Computed values

SiO2 on Si0.75Ge0.25(110) strained to Si, Si dangling bond (backed by three Si, a centre of the Pb family) with B in place of the Si near the interface, 0.8 Å into the Si0.75Ge0.25 from interface 2 | HISS (remark: one site in one model; shallow levels aren't counted) | stable charge with the Fermi level at the VBM of Si0.75Ge0.25: 0.00 e | stable charge with the Fermi level at the CBM of Si0.75Ge0.25: -1 e